DFT results

At the GGA-PBEsol level, SnZr2Pb3O9 [P3m1, no. 156] shows a direction-averaged hole mass m_h (harmonic mean) of 0.924 m_0, a Hill-averaged shear modulus G_H of 53.97 GPa, a Young's modulus E in the Hill approximation of 142.6 GPa, a second-order elastic constant C11 of 237.6 GPa and a second-order elastic constant C12 of 101.4 GPa. At the GGA-PBEsol level, CaKAs [P4/nmm, no. 129] (remark: doubtful) shows a direction-averaged hole mass m_h (harmonic mean) of 1.649 m_0. At the MS2 level, AuCa2P [R3m, no. 160] (remark: doubtful) shows a direction-averaged hole mass m_h (harmonic mean) of 0.648 m_0. According to r2SCAN+D3(BJ), GaInSTe [P-3m1, no. 164] (remark: doubtful: the gap is so narrow that the bands may be inverted) has a direction-averaged hole mass m_h (harmonic mean) of 0.226 m_0. According to GGA-PBEsol, Ga2Cu2Se3S [C2, no. 5] has a direction-averaged hole mass m_h (harmonic mean) of 0.144 m_0, a Hill-averaged shear modulus G_H of 32.54 GPa, a Young's modulus E in the Hill approximation of 85.25 GPa, a highest zone-center phonon frequency of the computed cell of 322.2 cm-1, an energy of mixing ΔE_mix (reference states: CuGaSe2 and CuGaS2, both in space group I-42d) of 3.433 meV/atom and a polycrystalline Poisson's ratio ν (Hill average) of 0.310. At the MS2 level, MgCu2SiSeSTe2 [Cm, no. 8] (remark: doubtful) shows a direction-averaged hole mass m_h (harmonic mean) of 0.499 m_0. According to DFT-LDA, NaKC2N2 [C2/c, no. 15] (remark: doubtful: it relaxed to a cell whose proportions differ from the given one's by over 8%) has a direction-averaged hole mass m_h (harmonic mean) of 3.193 m_0. At the r²SCAN level, Li2SOH2 [Pmn21] shows a direction-averaged hole mass m_h (harmonic mean) of 0.923 m_0 and an energy of mixing ΔE_mix (reference states: LiOH and LiSH, both in space group Ama2) of 28.75 meV/atom. At the rev-vdW-DF2 level, Au4H4SeS3 [Cm, no. 8] shows a direction-averaged hole mass m_h (harmonic mean) of 0.397 m_0. At the PBEsol+U level, Zr2N2O [I4/mmm, no. 139] (remark: doubtful) shows a direction-averaged hole mass m_h (harmonic mean) of 0.743 m_0. At the PBEsol+D3(BJ) level, MgBePb2P4 [I-4] (remark: doubtful: the gap is so narrow that the bands may be inverted) shows a direction-averaged hole mass m_h (harmonic mean) of 0.102 m_0. According to HLE17, Ba6GeO8 [Fm-3m, no. 225] has a direction-averaged hole mass m_h (harmonic mean) of 1.398 m_0. According to r²SCAN, Be2MgSe3 [Cc, no. 9] has a direction-averaged hole mass m_h (harmonic mean) of 0.488 m_0. At the PBEsol+D3(BJ) level, KTlF2 [R-3m, no. 166] shows a direction-averaged hole mass m_h (harmonic mean) of 2.872 m_0, a Hill-averaged shear modulus G_H of 17.27 GPa, a Young's modulus E in the Hill approximation of 45.40 GPa, a second-order elastic constant C11 of 59.17 GPa and a second-order elastic constant C12 of 24.09 GPa. According to r²SCAN, Al5ScN6 [P31m, no. 157] (remark: doubtful) has a direction-averaged hole mass m_h (harmonic mean) of 1.198 m_0. According to r²SCAN, HfSnPtSe3S3 [P1] has a direction-averaged hole mass m_h (harmonic mean) of 0.554 m_0. At the GGA-PBEsol level, Rb2MgSiS4 [I-42m] shows a direction-averaged hole mass m_h (harmonic mean) of 1.606 m_0, a Hill-averaged shear modulus G_H of 14.02 GPa, a Young's modulus E in the Hill approximation of 35.91 GPa, a second-order elastic constant C11 of 49.96 GPa and a second-order elastic constant C12 of 11.18 GPa. According to HSE06+D3(BJ), Sb2SSeTe [P21/m, no. 11] (remark: doubtful: the gap is so narrow that the bands may be inverted) has a direction-averaged hole mass m_h (harmonic mean) of 0.116 m_0. According to LDA (VWN), KGeP [P3m1, no. 156] has a direction-averaged hole mass m_h (harmonic mean) of 0.297 m_0. According to HLE17, Pb3SrTe4 [Cmmm, no. 65] (remark: doubtful) has a direction-averaged hole mass m_h (harmonic mean) of 0.215 m_0. At the r²SCAN level, Al4In3P4As3 [R3m, no. 160] shows a direction-averaged hole mass m_h (harmonic mean) of 0.265 m_0. At the r²SCAN level, BaCdO2 [R-3m] shows a direction-averaged hole mass m_h (harmonic mean) of 0.931 m_0. According to DFT-LDA, BaRbAs [P63/mmc, no. 194] has a direction-averaged hole mass m_h (harmonic mean) of 0.150 m_0. At the GGA-PBEsol level, CrYF6 [Fm-3m, no. 225] (remark: doubtful) shows a direction-averaged hole mass m_h (harmonic mean) of 7.761 m_0.